Simulation summary

monoclinic scandium oxide, native oxygen interstitial, at the allowed chemical potentials that minimize its formation energy
functional: r²SCAN with HSE06 band edges
E<sub>form</sub> at the VBM (q = +2): 0.95 eV

ZnAuZr<sub>4</sub> in No. 123
functional: r²SCAN
gold electric field gradient (V<sub>zz</sub>): -21.2 ×10²¹ V/m²
η of the EFG at Au: 0.00
Au NQCC (absolute value): 280 MHz
highest zero-field quadrupole resonance frequency of the Au nuclei: 140 MHz

Bi(0001) on N-ended MoN(11−20) (δ-MoN structure)
functional: r²SCAN+rVV10
equilibrium wetting angle θ<sub>eq</sub>: 0 °

Pb3SnTe4 in Pm-3m, electrons
functional: HSE06 + SOC
thermoelectric power at 300 K and a carrier density of 1e+18 cm⁻³: -3 uV/K
thermoelectric power at 300 K and a carrier density of 1e+19 cm⁻³: -62 uV/K
thermoelectric power at 300 K and a carrier density of 1e+20 cm⁻³: -46 uV/K

IrFeMn<sub>2</sub> in No. 119
functional: r²SCAN
convex hull distance ΔE<sub>hull</sub>: 61 meV per atom

Pb<sub>2</sub>Se<sub>5</sub> in No. 1
functional: r²SCAN+rVV10
vibrational free energy at 100 K: 8 meV per atom

FeNa<sub>3</sub>O<sub>3</sub> in No. 14
functional: r²SCAN + SOC
magnetocrystalline anisotropy energy per unit volume: 0.011 MJ/m³
MAE: 0.0066 meV per magnetic atom

RhLi<sub>3</sub>H<sub>4</sub> in No. 63, 300 K
functional: r²SCAN
heat-capacity-weighted anharmonic linewidth-to-frequency ratio in percent: 6.9

calcium acid pyrophosphate in No. 15, 300 K
functional: r²SCAN
frequency at 90% cumulative lattice thermal conductivity: 144 1/cm

OsZr<sub>2</sub>Si<sub>2</sub> in No. 127
functional: r²SCAN
η of the EFG at Zr: 0.22
osmium electric field gradient (V<sub>zz</sub>): 0.15 ×10²¹ V/m²
η of the EFG at Os: 0.00

Sb2TeSe2 in R3m
functional: r²SCAN + SOC
remark: The undoped crystal's own electrons and holes change the coefficient by 10 μV/K or more up to 10¹⁹ per cm³ at 600 K and up to 10²⁰ at 900 K, and the second set's often at heavier doping and lower temperature too. Those values hang on the gap, and on giving electrons and holes the same relaxation time. r2SCAN usually makes a gap too narrow. HSE06 gives these bands a gap of 0.32 eV
S<sub>undoped</sub>(300 K): -17 uV/K

Eu2Ge2Se5 in P21/c
functional: r²SCAN+U
Néel temperature: 7.3 K
T<sub>MF</sub>: 11 K
Weiss temperature: -7.8 K
spin wave (SW) bandwidth W<sub>SW</sub>: 0.99 meV
highest magnon speed: 0.38 km/s
minimum spin-wave velocity: 0.31 km/s